Formula & Space group & System & Functional & Remark & Formation energy ΔE$_{f}$ with the Fermi level at the center of the bandgap [eV] \\
\hline
Bi2Mo3O12 & P21/c & interstitial Bi, in the growth that favours it most & r2SCAN with HSE06 band edges & further charges may be stable & -0.66 \\
Ba$_{5}$P$_{2}$O$_{2}$ & Ima2 & vacant O site (Va$_{\mathrm{O}}$), 4a site, fractional coordinates 0, 0, 0.4, growth limit where the defect forms most readily & r2SCAN+rVV10 with HSE06 band edges & - & 0.00 \\
MgGa$_{2}$SiN$_{4}$ & I$\bar{4}$2m & Ga on the Mg site (Ga$_{\mathrm{Mg}}$), at the chemical potential limit most favorable to the defect & r2SCAN with HSE06 band edges & - & -0.73 \\
ordered Sn$_{0.5}$Ge$_{0.5}$O$_{2}$ & I4$_{1}$md & Sn-site Sb (Sb$_{\mathrm{Sn}}$), at the chemical potential limit most favorable to the defect & r2SCAN with HSE06 band edges & further charges may be stable & -1.19 \\